Simulation summary

Q: What does r²SCAN give for a neutral In vacancy in Ti4InN [P6_3/mmc, hexagonal] (In-rich)?
A: The energy of formation is 1.3 eV.

Q: What does r²SCAN give for a neutral S vacancy in hatchite (TlAgPbAs2S5) (S-rich)?
A: The energy of formation is 1.3 eV.

Task: estimate the r²SCAN+rVV10 result for a neutral Ga vacancy in LaGaTe2 [P2_1/m, monoclinic] (Ga-rich).
Answer: energy of formation 0.9 eV

Q: What does r²SCAN give for a neutral Zn vacancy in Na2Ag2Zn15 [R-3m, rhombohedral] (Zn-rich)?
A: The energy of formation is 0.6 eV.

Task: estimate the r²SCAN result for a neutral Mg vacancy in MgGeP2 [I-42d] (Mg-rich).
Answer: energy of formation 4.3 eV

Task: estimate the r²SCAN result for a neutral Al vacancy in Heusler Pd2MnAl [Fm-3m] (Al-rich).
Answer: energy of formation 2.7 eV

Task: estimate the r²SCAN+rVV10 result for a neutral Hg vacancy in Hg3BeSe4 [I-42m, tetragonal] (Hg-rich).
Answer: energy of formation 1.8 eV

Task: estimate the r²SCAN+rVV10 result for a neutral Te vacancy in LiGe3SbTe5 [R3m, rhombohedral] (Te-rich).
Answer: energy of formation 1.6 eV